| Compound | Space group | Case | Functional | Remark | Result |
|---|---|---|---|---|---|
| Rb4CuSi2O7 | P-1 | neutral Rb vacancy (11-fold site), 28-atom cell | WC | - | net spin magnetic moment per cell 1 μ_B; largest on-site spin moment 0.257 μ_B |
| orthorhombic strontium titanium trioxide | Imma | N_O defect (5-fold site), 16.7% N | LDA | - | net spin magnetic moment per cell 0.982 μ_B; largest on-site spin moment 0.782 μ_B |
| spinel MgV2O4 | Fd-3m | Re_Mg defect, 1 in 4 | HSE06 | not the ground state | net spin magnetic moment per cell 17 μ_B; largest on-site spin moment 2.252 μ_B |
| rhombohedral Fe3 N1 Pt1 | R-3m | O_N defect, 1 in 7 | HSE06 | - | net spin magnetic moment per cell 66.75 μ_B; largest on-site spin moment 3.354 μ_B |
| cubic Ba2 Ir1 O6 Zn1 | Fm-3m | Cl_O defect, 1 in 18 | BEEF-vdW | not the ground state; doubtful | net spin magnetic moment per cell 2.02 μ_B; largest on-site spin moment 1.462 μ_B |
| tetragonal Ag1 Al1 Se4 Zn2 | I-42m | Ni_Al defect, 1 in 5 | PBEsol | doubtful: the moment doesn't fit the electron count, so bands are partly filled on this k-mesh | net spin magnetic moment per cell 2.478 μ_B; largest on-site spin moment 1.150 μ_B |
| monoclinic tungsten(IV) chloride | C2/m | neutral V_W defect, 40-atom cell | MS-B86bl | doubtful | net spin magnetic moment per cell 0.323 μ_B; largest on-site spin moment 0.081 μ_B |
| orthorhombic S8 Ta2 V1 W1 | Pmm2 | P_S defect (next to 1 Ta and 2 V), 1 in 16 | HSE06+D3(BJ) | - | net spin magnetic moment per cell 3 μ_B; largest on-site spin moment 1.403 μ_B |
| tetragonal Ag1 Al1 Ge1 Se4 | I-4 | Cl_Se defect, 1 in 20 | r2SCAN | - | net spin magnetic moment per cell 1 μ_B; largest on-site spin moment 0.238 μ_B |
| Mg2VI6 | P-31m | neutral F interstitial, 27-atom cell | r2SCAN | - | net spin magnetic moment per cell 8 μ_B; largest on-site spin moment 2.545 μ_B |
| epsilon-indium(II) selenide | P-6m2 | Cd_In defect (site 2 of 2), 1 in 16 | LDA | doubtful | net spin magnetic moment per cell 0.419 μ_B; largest on-site spin moment 0.022 μ_B |
| chromium(III) oxide chloride | - | N_O defect in a sheet, 12.5% N | PBEsol | - | net spin magnetic moment per cell 23 μ_B; largest on-site spin moment 2.799 μ_B |
| orthorhombic Cd1 Cl2 S1 Sn1 | Cmcm | O_Cl defect, 1 in 12 | LDA | - | net spin magnetic moment per cell 1 μ_B; largest on-site spin moment 0.413 μ_B |
| monoclinic ordered Hf0.5Ti0.5GeO4 | Cm | neutral V_Ge defect (site 1 of 2), 36-atom cell | PBEsol | - | net spin magnetic moment per cell 4 μ_B; largest on-site spin moment 1.031 μ_B |
| orthorhombic ordered Cd0.5Hg0.25Zn0.25Se | Amm2 | neutral V_Hg defect, 32-atom cell | r²SCAN+D4 | doubtful: the moment doesn't fit the electron count, so bands are partly filled on this k-mesh | net spin magnetic moment per cell 0.596 μ_B; largest on-site spin moment 0.114 μ_B |
| CoIn2O4 | Fd-3m | neutral Co vacancy, 28-atom cell | r2SCAN | - | net spin magnetic moment per cell 11 μ_B; largest on-site spin moment 2.953 μ_B |
| tetragonal silicon(IV) sulfide | - | Rh_Si defect, 1 in 8 | r2SCAN | - | net spin magnetic moment per cell 0.999 μ_B; largest on-site spin moment 0.491 μ_B |
| triclinic Cu3 Mo2 O9 | P-1 | Br_O defect (site 3 of 9), 1 in 18 | r2SCAN | doubtful | net spin magnetic moment per cell 5 μ_B |
| cubic Ni7 Pd1 | Fm-3m | Au_Pd defect, 1 in 4 | optPBE-vdW | doubtful | net spin magnetic moment per cell 17.45 μ_B |
| cubic potassium metatantalate | Pm-3m | Li_Ta defect, 1 in 8 | GAM | - | net spin magnetic moment per cell 4 μ_B; largest on-site spin moment 0.377 μ_B |
| BaCuP2O7 | P-1 | neutral O vacancy (site 6 of 7), 44-atom cell | PBEsol | doubtful: two programs disagree under PBEsol | net spin magnetic moment per cell 4 μ_B |
| CsRbNa2S2 | P4mm | neutral Na vacancy, 48-atom cell | PBEsol | doubtful | net spin magnetic moment per cell 0.500 μ_B; largest on-site spin moment 0.075 μ_B |
| wolframite-type nickel(II) molybdate | - | Li_Ni defect, 12.5% Li | PBEsol | not the ground state | net spin magnetic moment per cell 13 μ_B; largest on-site spin moment 1.394 μ_B |
| triclinic C6 Cu1 Fe1 K2 N6 | P-1 | neutral V_N defect (site 3 of 3), 32-atom cell | DD-RSH-CAM | - | net spin magnetic moment per cell 1 μ_B; largest on-site spin moment 0.874 μ_B |